DFT results

r2SCAN-L run on CdHg₃SSe₃ [#6] finished: enthalpy of mixing ΔH_mix from the Pm end members Cd₄SSe₃ and Hg₄SSe₃ = 2.344 meV atom⁻¹
WC run on Cd3HgSSe3 [Pm] (remark: doubtful: it includes the strain energy of another functional's geometry) finished: enthalpy of mixing ΔH_mix from the Pm end members Cd₄SSe₃ and Hg₄SSe₃ = 6.106 meV atom⁻¹